DFT results

Formula; Symmetry; System; Theory; Remark; Defect formation energy [eV]
ScBaP; P4/nmm, no. 129; neutral Sc-on-Ba antisite defect, 24-atom cell, from the pure elements; r²SCAN+rVV10; doubtful: it includes the strain energy of another functional's geometry; 1.46
Nb2Ta4HfC7; C2/m, no. 12; neutral N interstitial, 28-atom cell, from the pure elements; LDA; doubtful: it includes the strain energy of another functional's geometry; 2.15